Calculations on SnReS3Se (C2/m) with DFT-LDA yield a density of states within about 0.4 eV of the Fermi energy of 0.281 states/eV per atom. With HSE06 hybrid DFT, we obtain for WZr₈ (I4/mmm, No. 139) ((001) plane strained biaxially by +1%, remaining dimensions unchanged) a density of states within about 0.2 eV of the Fermi energy of 1.294 states/eV per atom. Calculations on Mn3Si (Pm-3n) with r2SCAN meta-GGA (remark: doubtful) yield a modulus of rigidity (Hill average) of 65.24 GPa, a Young's modulus (Voigt–Reuss–Hill average) of 182.5 GPa, a C11 of 390.6 GPa, a C12 of 254.8 GPa, a C44 of 63.51 GPa and a ν (Hill average) of 0.399. Calculations on Al₃In₃As₂Sb₄ (P3m1, No. 156) with DFT (PBEsol) yield a cell volume per atom of 30 Å³ per atom. Calculations on C2H7N3Se2 (P-1) with r2SCAN meta-GGA (remark: doubtful: it includes the strain energy of another functional's geometry) yield a ΔH_f of 0.0 eV atom⁻¹. Calculations on MgGaB4 (Immm) with RPA@r²SCAN yield a ΔH_f of 0.1 eV atom⁻¹. Calculations on Ga₃In₂As₂Sb₃ (Imm2, No. 44) with HSE06 hybrid DFT yield a computed band gap of 0.3 eV. Calculations on PdSr₃Ca (I4mm, No. 107) with DFT (PBEsol) yield a bulk modulus K of 18 GPa. Calculations on C14H8Se2 (P21/c) with HSE06+D3(BJ) yield a bulk modulus K of 10 GPa. Calculations on Pt₂ZrLaGe₂ (P3̄m1, No. 164) (in the LaZrNi₂Ge₂ lattice) with DFT (PBEsol) yield a density of states within about 0.2 eV of the Fermi energy of 0.460 states/eV per atom. Calculations on L12 AgPt₃ (+2.25% uniaxial strain parallel to [111]) with r2SCAN meta-GGA yield a computed band gap of 0.0 eV. With DFT (PBEsol), we obtain for Pt₃PdZr₆Ta₆ (R3, No. 146) (in the Ta₆Nb₆PdPt₃ lattice) a density of states within about 0.4 eV of the Fermi energy of 0.667 states/eV per atom. With rev-vdW-DF2, we obtain for Se₃Te₂ (Cc, No. 9) (+1.2% equibiaxial strain in (001)) a cell volume per atom of 35 Å³ per atom. With RS-DDH, we obtain for BiAlCl6 (R-3) a computed band gap of 4.8 eV. Calculations on ZnGaInO₄ (R3m, No. 160) with GAM yield a m_h* (harmonic average over directions) of 1.269 m_0. Calculations on MnP-type PdGe (Pnma, No. 62) (-2.4% equibiaxial strain in (001)) with SevenNet-0 (machine-learned potential) yield an E(ε) − E(0) of 4.569 meV/atom and a mean in-plane stress (negative in compression) of -1.845 GPa. With HSE06 hybrid DFT, we obtain for HgSn₂SeTe₂ (I4/mmm, No. 139) a computed band gap of 0.0 eV. Calculations on YBr3 (Pmmn) with HSE06 hybrid DFT yield a computed smallest direct gap of 4.453 eV. With HSE06 hybrid DFT, we obtain for monoclinic Ag₂CO₃ (+0.75% uniaxial strain parallel to [100]) a computed smallest direct gap of 2.682 eV. With DFT (PBEsol), we obtain for PbBe₃S₄ (P4̄3m, No. 215) a m_h* (harmonic average over directions) of 0.576 m_0. Calculations on Zn2CdTe3 (Cmc21) with optB88-vdW (remark: doubtful: it includes the strain energy of another functional's geometry) yield a ΔH_f of -0.4 eV atom⁻¹. With PET-OMat-S (machine-learned potential), we obtain for Chevrel-phase Mo₆US₈ a cell volume per atom of 18 Å³ per atom. Calculations on LaLi3Al2 (P6/mmm) (-0.5% uniaxial strain along [11-20]) with DFT-LDA (remark: doubtful: the cells may differ in a second way, such as a distortion that only some of them made, so their differences needn't come from the stated change) yield a density of states within about 0.2 eV of the Fermi energy of 0.857 states/eV per atom. With optB88-vdW+U, we obtain for Ba2ZnUO6 (Fm-3m) a computed smallest direct gap of 2.892 eV.